First-principles data

hexagonal Li₂CuAs in P6₃/mmc by LDA => volume 13.9 Å³/atom
AlN (aluminium nitride), +2% biaxial strain in the (0001) plane, other dimensions held by r2SCAN => computed band gap 4.48 eV [lab value: unstrained AlN (wurtzite, P63mc): band gap 6.2 eV (298 K)]
hexagonal TiMoN₂ in P6̄m2 by MACE-MPA-0 (machine-learned potential) (remark: without LO-TO splitting) => highest zone-center phonon 514 cm-1
cubic ordered Ga₀.₇₅Al₀.₂₅Sb in P4̄3m by PBEsol (remark: doubtful) => computed band gap 0.28 eV
tetragonal Zr₂Ga in I4/mcm, on the lattice of Zr2Ni by PBEsol => resistivity at 300 K 28.3 μΩ cm
cubic ZnAl₂S₄ (zinc aluminum sulfide) in Fd3̄m by LDA => hole mass (harmonic mean over directions) 0.599 m_e
NiAs-type palladium monotelluride by PET-OMAD-S (machine-learned potential) => bulk modulus 109 GPa
InSb (indium monoantimonide), at 8 GPa by PBEsol => bulk modulus 79 GPa [lab value: InSb (zincblende, F-43m) at ambient pressure: bulk modulus 48.3 GPa]
cubic Sr₃La in Pm3̄m by PET-OMAD-S (machine-learned potential) => volume 46.3 Å³/atom
rhombohedral ordered In₀.₇₅Al₀.₂₅N in R3̄m by LAK => computed smallest direct gap 1.480 eV
trigonal HfAlCN in P3m1 by r2SCAN => electron effective mass 0.35 m_e
cubic YCdPb in F4̄3m by LDA => elastic constant C44 9.35 GPa, Poisson's ratio (Hill average) 0.427, longitudinal speed of sound in a polycrystal 2.866 km/s, transverse speed of sound in a polycrystal 1.024 km/s, elastic Debye temperature 116.1 K